{"formula": "C12H13BrO2", "sg": "#5", "xc": "r2SCAN+rVV10", "electron band mass [m₀]": 3.30}
{"formula": "RuFr2O2F4", "sg": "#12", "xc": "r²SCAN", "electron band mass [m₀]": 6.30}